Computed values

| Compound | Space group | Theory | Remark | Result |
|---|---|---|---|---|
| Y7Co3 | P21 | r²SCAN | - | number of 4d electrons per yttrium atom in filled states 2.1; centroid of the occupied Y 4d PDOS (E_F = 0) -1.47 eV; number of 3d electrons per cobalt atom in filled states 8.0; centroid of the occupied Co 3d PDOS (E_F = 0) -1.69 eV |
| La2HfRh3As4 | P-4m2 | r²SCAN | - | d_NN(Rh–As) 2.45 angstrom; d_NN(Hf–As) 2.67 angstrom; d_NN(La–As) 3.22 angstrom |
| Cr3Si-type Nb3Pt | - | r²SCAN | - | average net Bader charge per Nb atom 0.70 e; average net Bader charge per Pt atom -2.11 e |
| Rb2TlErF6 | P21/c | r²SCAN shifted to the HSE06 gap | 4f levels left out | photon energy hν at the 1 per micron onset of direct absorption 6.40 eV; theoretical onset–gap separation (E_onset − E_gap) 0.01 eV; photon energy hν at the 10 per micron onset of direct absorption 6.51 eV; coefficient of direct absorption for 589 nm light 0.00 per μm; ideal solar cell efficiency η (thickness L = 0.5 μm, direct absorption) 0.0 % |